Computed values

| Formula | Symmetry | System | Method | Remark | Result | observed |
|---|---|---|---|---|---|---|
| Ga–As bond oxidation in Ga(OH)2(H2O)-AsH2 (GaAs model cluster) by aqueous HO2⁻ | - | 3 further explicit waters, etchant at 1 mol/L, multistep oxidation | ωB97M-V/SMD//B3LYP-D4 | this method missed its lab check; includes the metal's uptake of water; the metal may hold too few waters | Gibbs free energy of the second transition state (H transfer) relative to the separated reactants at 25 °C -232.5 kJ mol⁻¹; free energy of the second intermediate with respect to the isolated reactants (bond unbroken, oxidant already split, no added non-aqua ligand on the metal), 25 °C -288.6 kJ mol⁻¹; free energy of the Ga–O bond-forming transition state TS3 relative to the isolated reactants at 25 °C -263.6 kJ mol⁻¹; Gibbs energy of the third intermediate relative to the separated reactants (with the bond whole and a new group other than water on the metal after the oxidant has split, 25 °C) -269.0 kJ/mol | - |
| TiN(111) with a complete NH monolayer at the would-be N positions | - | Hf atom (bonded to 4 Cl, and to 2 N of the surface) of intact adsorbed HfCl4, coverage 1.08 per nm² | RPBE ΔSCF on r2SCAN+rVV10 geometries | not checked against measurements; an idealized termination; less sure for a transition metal in a compound | shift in Hf 4f7/2 core ionisation energy (binding energy plus adsorbate-free surface work function) relative to hafnium attached to 4 Cl in HfCl4 gas -5.16 eV | - |
| hydroxylated (111)-oriented MgO slab with 13.1 bridged OH groups per nm² | - | Cl atom (in Cl3Ti; bonded to Ti; accepting an H bond from O; Cl-Ti 2.29 Å; one of 2 alike) of the adsorbed product of the step O-H* + TiCl4 → O-TiCl3* + HCl, coverage 1.09 per nm² | r2SCAN ΔSCF on r2SCAN+rVV10 geometries | not checked against measurements; the product may have lower forms | Cl 2p3/2 binding energy shift relative to Cl bonded to Ti in gas-phase TiCl4 -4.97 eV; initial-state contribution to the Cl 2p3/2 core-level shift relative to Cl bonded to Ti in gas-phase TiCl4 -4.10 eV; screening contribution to the Cl 2p3/2 binding energy shift with respect to Cl bound to Ti in gaseous TiCl4 -0.87 eV | - |
| AlI3 adsorbate on the Al termination of Al3Ta(110) with an existing CH3 adlayer (8.6 CH3 nm⁻²) | - | 1.4 nm² cell | r2SCAN+rVV10//rev-vdW-DF2 | the layer has a lower arrangement that the search missed; a rough estimate, and no saddle; the path's top lies elsewhere | penetration barrier through the adlayer, relative to the gas-phase molecule 1.85 eV | - |
| amorphous SiO2 of low density | - | reaction Si-O + NH3 → Si-NH2 + H-O of one molecule with one Si-O bond, mean over 3 typical bonds | PBE0-D3(BJ) on r2SCAN+rVV10 geometries | barely checked against measurements; the glass is a bond-switching model; probably about 0.2 eV too low, to judge by coupled cluster on molecules | ΔE‡ (relative to the separated gas molecule and glass) 1.74 eV | - |
| W(523) surface | Im-3m | unreconstructed, vicinal to (211) | RPBE on rescaled PBEsol geometries | not checked against measurements | surface energy per unit area 3.35 J/m² | W (Im-3m): mean surface energy 2.9 J/m² (crystal-vapour) |
| bixbyite In2O3 | Ia-3 | Al on In's site next to Mo on In's site, charge +3, on the In site with 6 O at 2.18 Å and the In site with 6 O at 2.13 to 2.23 Å, atom: O with 1 Mo at 1.82 Å and 2 In at 2.36 to 2.39 Å, 1.8 Å from the defect | r2SCAN ΔSCF | such values missed their lab check | O 1s binding energy shift with respect to the pristine bulk 1.82 eV; initial-state term of ΔE_B(O 1s) (defective minus perfect crystal) 2.17 eV; final-state contribution to the O 1s core-level shift relative to the perfect crystal -0.35 eV | - |
| reaction of Rh(CH3O)F5 with CH3OH to form Rh(CH3O)2F4 and HF in the gas phase | - | - | ωB97M-V//ωB97X-D3(BJ) | this method missed its lab check on transition metals' reaction enthalpies; spin-contaminated; a ground state's spin is unsure | reaction enthalpy ΔH_r (298 K) -122.6 kJ mol⁻¹; Gibbs free energy of reaction at 100 °C and 1 bar -111.6 kJ mol⁻¹; Gibbs free energy of reaction at 200 °C and 1 bar -109.0 kJ mol⁻¹; Gibbs free energy of reaction at 300 °C and 1 bar -106.6 kJ mol⁻¹; Gibbs free energy of reaction at 400 °C and 1 bar -104.4 kJ mol⁻¹ | - |
| Mo(110) surface with a 1/2 ML (2×1) oxygen overlayer in threefold sites | - | surface Mo atom (bonded to O, H and 10 Mo; 1.2 Å below the adsorbate-free surface's top heavy atom; one of 2 alike) beside reacted SiH2(NHtBu)2 (split into C8H21N2Si (on O) and H (on Mo)), coverage 0.55 per nm² | PBEsol ΔSCF on r2SCAN+rVV10 geometries | its lab check passed, but had no case like this; other products may be lower | Mo 3d5/2 core-level binding energy (CLBE, Fermi-level reference, aligned to one measured peak) 227.95 eV; E_B(Mo 3d5/2) − E_B(substrate Mo 3d5/2) 0.05 eV | - |
| first transition state of Si-O bond breaking in the wet etching of SiO2 by aqueous OH⁻ (cluster model Si(OH)3-OSi(OH)2F) | - | 3 further explicit waters, etchant at 1 mol/L, associative path; at this point: Si-O forms and 2 H transfers | B3LYP-D4/C-PCM | - | Si-O bond distance (bond to the leaving group) 1.665 Å; magnitude of the unstable-mode frequency 979 1/cm; bond-forming Si–O distance 1.879 Å; bond angle between the attacking and departing groups 87 deg | - |
| vitreous As2Se3 | - | reaction As-Se + HCl → As-Cl + H-Se of one molecule with one As-Se bond, at one 2.41 Å bond picked as typical, with the attacked As bonded to 3 Se, and the leaving Se to 2 As at an angle of 93° to the bond | PBE0-D3(BJ) on r2SCAN+rVV10 geometries | barely checked against measurements; a learned potential made the glass; probably about 0.2 eV too low, to judge by coupled cluster on molecules; the highest of 2 saddles; next to no barrier is left with zero-point energy | E_a (from the molecule's lowest state next to the bond) 0.07 eV | - |
| corundum (Al2O3) | - | Ga_{Al}–Cl_{O} complex, charge +2, spin 1/2, about C1 symmetry, nucleus: Al with 6 O at 1.81 to 2.02 Å, 1.86 Å from the atom with the most spin | r2SCAN on HSE06 geometries | the sign means little, as η is near 1 | aluminum-27 nuclear quadrupole coupling eQV_zz/h -3.22 MHz | - |